Calculated properties

* RbLiCdTe2 in I-4m2, no. 119: r2SCAN+rVV10 mean electron effective mass 0.20 electron masses
* Y8Ag2Ga in C2/m, no. 12: DFT (r2SCAN) formation energy -0.23 eV per atom
* K5SbO4F2 in Amm2: DFT (r2SCAN) nearest neighbours (Sb–O) 1.89 Å, nearest neighbours (K–F) 2.57 Å
* W3Mo13 in Amm2, no. 38: DFT (r2SCAN) permittivity at 633 nm (ε1) 4.1, permittivity at 633 nm (ε2) 31
* LaYS2 in R-3m, no. 166: DFT (r2SCAN) states at the Fermi level per eV per atom of its element (La 5d) 0.82, states at the Fermi level per eV per atom of its element (La 4f) 0.22, states at the Fermi level per eV per atom of its element (Y 4d) 0.59, states at the Fermi level per eV per atom of its element (S 3p) 0.070
* Ta5Nb4Rh in P4/mmm, no. 123: DFT (r2SCAN) mean Bader basin volume (Ta) 17.8 Å³, mean Bader basin volume (Nb) 16.9 Å³, mean Bader basin volume (Rh) 19.4 Å³
* Ba2ScInS5 in Cmc21: r2SCAN+rVV10 bulk modulus 48 GPa
* CeTeI in Pmmn, no. 59: r2SCAN+rVV10 distance to the next valence band of its spin 0.00 eV
* Ca2Pt2Cu in Immm, no. 71: DFT (r2SCAN) nearest neighbours (Pt–Cu) 2.56 Å, nearest neighbours (Ca–Pt) 2.96 Å
* Al4C2SeS in I-4, no. 82: DFT (r2SCAN) distance to the next valence band 0.00 eV
* Sc3Ru2Sn in P4/mmm, no. 123: DFT (r2SCAN) resistivity times mean free path along worst axis 21.5 ×10⁻¹⁶ Ω m²
* CuP4S3I in Cmce, no. 64: r2SCAN+rVV10 shifted to the HSE06 gap refractive index at long wavelengths 2.53, electronic permittivity 6.39, refractive index at 589 nm 2.72, birefringence at long wavelengths 0.175, birefringence at 589 nm 0.220, onset of direct absorption at 1 per μm 2.81 eV